Computed values

GeRhSc in Ima2, #46 was studied in r2SCAN meta-GGA, where its resistivity × MFP, worst axis equals 128 ×10⁻¹⁶ Ω m². Within r2SCAN+U, O₈TlUV₂ in P3̄m1, #164 is found to have a calculated band gap E_g of 2.06 eV. AgHf₃N in Cmcm, #63 was studied in r2SCAN meta-GGA, where its average Bader volume per Hf atom equals 15.8 Å³, its average Bader volume per Ag atom equals 25.1 Å³ and its average Bader volume per N atom equals 12.1 Å³. SrYIn4O8 in R3m was studied in r2SCAN meta-GGA, where its 4d orbital population per Y atom (occupied states) equals 1.1, its DOS-weighted average of E − E_F over occupied Y 4d states equals -5.53 eV, its 5s orbital population per In atom (occupied states) equals 0.7, its DOS-weighted average of E − E_F over occupied In 5s states equals -6.81 eV, its 5p orbital population per In atom (occupied states) equals 0.7 and its DOS-weighted average of E − E_F over occupied In 5p states equals -5.51 eV. Ag5AuZn6 in Cmmm was studied in r2SCAN meta-GGA, where its density of states at the Fermi level with spin-orbit coupling equals 0.23 per eV per atom. AuGa₂Pd₈ in Immm, #71 was studied in r2SCAN meta-GGA, where its avg. Bader charge (Pd) equals -0.15 e, its avg. Bader charge (Au) equals -0.20 e and its avg. Bader charge (Ga) equals 0.70 e. Br₆CeFe in P3̄1m, #162 was studied in r2SCAN+U+rVV10, where its Fe-site V_zz equals -18.9 ×10²¹ V/m², its asymmetry parameter η of the Fe EFG tensor equals 0.00, its Br-site V_zz equals -13.4 ×10²¹ V/m², its asymmetry parameter η of the Br EFG tensor equals 0.93, its unsigned quadrupole coupling constant (QCC) of Br equals 100 MHz and its highest NQR transition frequency for Br equals 56.8 MHz. Hf2InAl in P4/mmm was studied in r2SCAN meta-GGA, where its calculated band gap E_g equals 0.00 eV. Within r2SCAN meta-GGA, N₈Na₄NiU₃ in C2/m, #12 is found to have a nearest-neighbour Ni–N distance of 2.05 angstrom, a nearest-neighbour U–N distance of 2.09 angstrom and a nearest-neighbour Na–N distance of 2.35 angstrom. CaGaPRh₂ in I4mm, #107 was studied in r2SCAN meta-GGA, where its avg. Bader charge (Ca) equals 1.42 e, its avg. Bader charge (Rh) equals -0.54 e, its avg. Bader charge (Ga) equals 0.17 e and its avg. Bader charge (P) equals -0.51 e. Within r2SCAN meta-GGA, Sn₂ZnZr₈ in C2/m, #12 is found to have a calculated band gap E_g of 0.00 eV. Cu6InGe in P-6m2 was studied in r2SCAN meta-GGA, where its width of the hyperbolic frequency range equals 0.00 eV and its mean imaginary dielectric constant ε₂ due to interband transitions at wavelengths of 800 to 2500 nm equals 29. Within r2SCAN meta-GGA, V2Cr4Al3C3 in C2/c is found to have an elastic modulus c46 of -0.3 GPa. C10H14O3S2 in P21 was studied in r2SCAN+rVV10 shifted to the HSE06 gap, where its threshold energy for direct absorption of 1 per micrometer equals 3.81 eV, its calculated onset–gap separation (E_onset − E_gap) equals 0.18 eV, its threshold energy for direct absorption of 10 per micrometer equals 3.92 eV, its coefficient of direct absorption for 589 nm light equals 0.00 per μm and its theoretical maximum power conversion efficiency of a 0.5 μm thick solar cell from direct absorption equals 0.2 %. Within r2SCAN meta-GGA, CuO₆SeZn₂ in C2/c, #15 is found to have an elastic modulus c11 of 241 GPa, an elastic modulus c12 of 94.5 GPa, an elastic modulus c13 of 97.6 GPa, an elastic modulus c22 of 304 GPa, an elastic modulus c23 of 117 GPa and an elastic modulus c33 of 271 GPa. Within r2SCAN meta-GGA, V3CrGa2C2 in P3m1 is found to have a 4p orbital population per Ga atom (occupied states) of 2.3, a DOS-weighted average of E − E_F over occupied Ga 4p states of -3.58 eV, a 2p orbital population per C atom (occupied states) of 3.3 and a DOS-weighted average of E − E_F over occupied C 2p states of -4.75 eV.